First-principles data

Q: What does DFT (PBEsol) give for CuPt-ordered Ga<sub>0.5</sub>Al<sub>0.5</sub>As (+2.4% [0001] uniaxial strain)?
A: The energy relative to the unstrained cell is 5.049 meV/atom and the uniaxial stress, positive in tension is 2.960 GPa.

Q: What does PET-OMat-S+D3(BJ) (machine-learned potential) give for ordered W<sub>0.5</sub>Mo<sub>0.5</sub>SSe [P3m1, no. 156] (-3.6% biaxial strain parallel to (0001))?
A: The energy relative to the unstrained cell is 39.28 meV/atom and the mean in-plane stress, positive in tension is -9.996 GPa.

Q: What does DFT (PBEsol) give for GeSc2Te4 [I-4m2] (+2.4% biaxial strain in the (001) plane)?
A: The energy relative to the unstrained cell is 13.61 meV/atom and the mean in-plane stress, positive in tension is 3.035 GPa.

Q: What does MACE-MPA-0 (machine-learned potential) give for HfTiSi2 [P21/m] (+3% biaxial strain in the (100) plane)?
A: The energy relative to the unstrained cell is 28.40 meV/atom and the mean in-plane stress, positive in tension is 8.830 GPa.

Q: What does PET-OMat-S (machine-learned potential) give for zircon-type ScPO<sub>4</sub> (-0.5% biaxial strain parallel to (001))?
A: The energy relative to the unstrained cell is 0.388 meV/atom and the mean in-plane stress, positive in tension is -1.167 GPa.

Q: What does PET-OMAD-S (machine-learned potential) give for ordered Cd<sub>0.25</sub>Zn<sub>0.75</sub>Se<sub>0.125</sub>S<sub>0.625</sub>Te<sub>0.25</sub> [Cmm2, no. 35] (-1% biaxial strain parallel to (001))?
A: The energy relative to the unstrained cell is 0.910 meV/atom and the mean in-plane stress, positive in tension is -0.661 GPa.

Q: What does PET-OMat-S (machine-learned potential) give for Co3 Ru3 Ta2 [Pmmm, no. 47] ([010], [100] shear strain component = +2.25%)?
A: The energy relative to the unstrained cell is 3.321 meV/atom and the shear stress is 3.508 GPa.

Task: estimate the PET-OMAD-S (machine-learned potential) result for orthorhombic CuSe (-0.8% biaxial strain parallel to (001)).
Answer: energy relative to the unstrained cell 1.513 meV/atom and mean in-plane stress, positive in tension -1.627 GPa